DFT results

- ScHfAl₂ (space group P4/mmm): r2SCAN formation enthalpy -0.39 eV/atom